Crystal & Symmetry & Functional & Remark & Result \\
\hline
PbHg2TeO6 & R-3 & DFT (r2SCAN) & - & hole mass (in the ab plane) 1.4 m_e; hole mass (along c) 1.5 m_e \\
Pd2CuZn3Ga3 & P-62m & DFT (r2SCAN) & - & colour CIELAB (L*) 85; colour CIELAB (a*) 1; colour CIELAB (b*) -1; colour CIELAB (C*) 1 \\
trigonal Sc3Cu2Zn & P-3m1 & DFT (r2SCAN) & - & states at the Fermi level 0.63 per eV per atom \\
tetragonal Co3Ga2Al & P4/mmm & DFT (r2SCAN) & - & quadrupole coupling size (Al) 2.06 MHz; highest NQR line (Al) 0.618 MHz \\
monoclinic KGa(SO4)2 (potassium gallium sulfate) & C2/m & DFT (r2SCAN) & - & electron density of states mass 0.73 m_e; effective density of conduction states at 300 K 1.6e+19 per cm³; distance to the next conduction band 1.97 eV; hole mass 3.3 m_e; hole density of states mass 4.4 m_e; effective density of valence states at 300 K 2.3e+20 per cm³ \\
monoclinic Rb2HgTeSe & P21/m & r²SCAN+rVV10 & - & field gradient Vzz (Te) 31.9 ×10²¹ V/m²; field gradient's asymmetry (Te) 0.96; field gradient Vzz (Se) 35.1 ×10²¹ V/m²; field gradient's asymmetry (Se) 0.32 \\
orthorhombic Ba4Rh & Cmmm & r²SCAN+rVV10 & metallic, and in good metals electrons carry most of the heat & bulk over shear modulus 2.08; longitudinal sound speed 2.04 km/s; transverse sound speed 1.10 km/s; mean sound speed 1.23 km/s; Debye temperature 99 K; minimum lattice thermal conductivity 0.17 W/(m K) \\
TaRu & P4/mmm & DFT (r2SCAN) & - & states at Fermi level with spin-orbit coupling 0.91 per eV per atom; cohesive energy with spin-orbit coupling 7.17 eV/atom \\
monoclinic Mo2P3 & C2/m & DFT (r2SCAN) & - & colour CIELAB (L*) 72; colour CIELAB (a*) 2; colour CIELAB (b*) 1; colour CIELAB (C*) 3 \\
Bi2Sb2Te3Se3 & R3m & r²SCAN+rVV10 & - & bulk over shear modulus 1.61; longitudinal sound speed 2.92 km/s; transverse sound speed 1.71 km/s; mean sound speed 1.89 km/s; Debye temperature 179 K; minimum lattice thermal conductivity 0.36 W/(m K) \\
orthorhombic Ti4N3 & Cmmm & DFT (r2SCAN) & - & mean Bader basin volume (Ti) 10.2 Å³; mean Bader basin volume (N) 11.4 Å³ \\
orthorhombic AgSnGe2Se4 & Fmm2 & DFT (r2SCAN) & - & permittivity at 633 nm (ε1) 12; permittivity at 633 nm (ε2) 24 \\